Computed values

| Crystal | System | Functional | Remark | ΔE‡ (relative to the separated gas molecule and glass) [eV] | Transition-state energy above the molecule's lowest state beside the bond [eV] |
|---|---|---|---|---|---|
| vitreous SiO$_{2}$ | reaction Si-O + H2 → Si-H + H-O of one molecule with one Si-O bond, typical-bond average, N = 3 | rev-vdW-DF2 on r2SCAN+rVV10 geometries | barely checked against measurements; a learned potential made the glass; probably about 0.2 eV too low, to judge by coupled cluster on molecules | 2.57 | 2.66 |